crystal & symmetry & system & functional & remark & quadrupole interaction constant eQV_zz/h for ⁹Be [MHz] & electric field gradient asymmetry parameter \\
\hline
4H-SiC & P63mc & Be on Si's site next to N on C's site, 4H polytype, charge 0, spin 1/2, on the hexagonal site of C and the hexagonal site of Si, about Cs symmetry, nucleus: Be with 2 C at 1.81 to 1.82 Å and 1 N at 1.89 Å, part of the defect, 2.22 Å from the atom with the most spin & HSE & the sign means little, as η is near 1 & 1.34 & 0.93 \\